compound & system & theory & remark & q_stable at EF = EV(monolayer MoS2) [e] & lowest-energy charge state when the Fermi level is at the conduction band edge of the MoS2 monolayer [e] \\
\hline
an S vacancy with added F near the interface of amorphous SiO2 on monolayer MoS2 & 1.5 Å into the monolayer MoS2 from interface 1 & HSE06+D3(BJ) & one site in one model; shallow levels aren't counted & 1 & -1 \\